Formula, Space group, System, experiment, Functional, Remark, Result
FeTe2V, #164, -, -, HSE, -, largest atomic magnetic moment 3.55 μ_B; volume magnetization μ_0M 0.00 T; energetic preference for ferromagnetism over the lowest-lying alternative ordering -55 meV per magnetic atom
CHf3Sb, #63, -, -, r²SCAN, -, shear elastic modulus 85 GPa; Young modulus 214 GPa
MgO3V, #2, -, -, r²SCAN, -, density ρ 4.10 g cm⁻³; signed distance to the hull of all other phases (positive above) 24 meV atom⁻¹; E_coh 5.77 eV/atom
O48ReW7Y16, #1, -, -, r²SCAN, -, density ρ 6.50 g cm⁻³; signed distance to the hull of all other phases (positive above) 17 meV atom⁻¹; E_coh 6.95 eV/atom
Cu2InBTe4, I-4, -, -, r²SCAN, -, density ρ 6.13 g cm⁻³; signed distance to the hull of all other phases (positive above) 109 meV atom⁻¹; E_coh 3.28 eV/atom
As4CdGa2Sn, #121, -, -, r2SCAN+rVV10, -, mean atomic volume 25.1 Å³/atom
Fe5Ga, #65, H interstitial defect, -, r²SCAN, -, binding energy of a single interstitial H atom -0.15 eV; lattice volume expansion due to a single hydrogen interstitial 2.1 Å³; change in the cell's net magnetic moment due to a single hydrogen interstitial -0.20 μ_B; total moment difference M_tot(host) − M_tot(host + one H atom) 0.20 μ_B
Cu8Be15Ga8BTe32, P-4, -, -, HSEsol, -, total magnetic moment per atom 0.00 μB/atom
PbMg7Al8O8N8, P1, -, -, HSE, -, calculated energy band gap 3.95 eV
CoLuO3 perovskite, #62, -, -, r²SCAN, -, density ρ 9.44 g cm⁻³; signed distance to the hull of all other phases (positive above) 19 meV atom⁻¹; E_coh 6.10 eV/atom
AlCdCuS3, #8, -, -, r2SCAN+rVV10, -, mean atomic volume 20.2 Å³/atom
Gd2NiRh, Pmc21, -, -, r²SCAN, the magnetic order is undecided, total magnetic moment per atom 3.62 μB/atom
TcFe4, Fmmm, (011) surface, -, r²SCAN, -, WF 4.31 eV
Ca3Mg, #123, -, -, r²SCAN, -, ΔE_f -0.03 eV/atom
O2RbY, #166, -, -, r²SCAN, without LO-TO splitting, maximum zone-center phonon frequency (no LO-TO splitting) 476 1/cm
Ag2GeHgSe4, #121, "(110) slab, slab: large", -, the study of adsorption in HSE06+D4 (starting from r2SCAN+rVV10's structures), -, E_ads of CO (HSE06+D4) -0.53 eV
CuRbS4Y2, #63, -, -, "r2SCAN+rVV10, without spin-orbit coupling, averaged at 300 K, over all directions", -, average hole effective mass 0.99 m_0
O3PbZr, #38, -, O3PbZr (Pbam): density = 8.3 g/cm³, r²SCAN, -, density ρ 7.84 g cm⁻³; signed distance to the hull of all other phases (positive above) 41 meV atom⁻¹; E_coh 6.11 eV/atom
Mg2MnWO6, P-1, -, -, r²SCAN, -, shear elastic modulus 63 GPa; Young modulus 164 GPa
MnP-type FeAs, Pnma, (001) surface, -, r²SCAN, -, E_surf 1.26 J m⁻²
RbNpO3, Pm-3m, (100) surface, -, RPBE, -, DFT-RPBE adsorption energy E_ads of O 3.18 eV; RPBE E_ad(NH) 3.11 eV; DFT-RPBE adsorption energy of atomic oxygen minus that of NH 0.07 eV
Ga4AlSb5, R3m, -, -, r2SCAN+rVV10, -, bulk elastic modulus 56 GPa
Pd4Se, #114, "(112) slab, slab: large", -, RPBE, -, DFT-RPBE adsorption energy E_ads of H -0.39 eV; DFT-RPBE adsorption energy E_ads of S -1.21 eV; DFT-RPBE ΔΔE_ads(H − S) 0.82 eV
W3Ir29, Pm-3m, no spin, -, r²SCAN, -, mean atomic volume 14.3 Å³/atom
PbPo, Fm-3m, -, -, a search for surface states (r2SCAN+rVV10), -, "calculated E_g(surface, semilocal) 0.46 eV"
Rb2GeS3, C2/m, -, -, r²SCAN, -, shear elastic modulus 5 GPa; Young modulus 15 GPa
Cr5Si, #164, -, -, r²SCAN, -, largest atomic magnetic moment 1.91 μ_B; volume magnetization μ_0M 0.33 T; absolute spin polarisation at the Fermi level 88 %
CTiV2, #63, (041) slab, -, r²SCAN, -, E_surf 2.57 J m⁻²
BaGdCl5, C2/c, -, -, HSE, -, calculated energy band gap 5.25 eV
Ag16Se8Sn7Te16W, #6, -, -, r2SCAN+rVV10, -, shear elastic modulus 10 GPa; Young modulus 28 GPa
BeHgTe2, #122, -, -, HSE, -, calculated direct band gap 1.91 eV
HgNi2O4, #141, -, -, r2SCAN+U+rVV10, -, density ρ 8.16 g cm⁻³; signed distance to the hull of all other phases (positive above) 68 meV atom⁻¹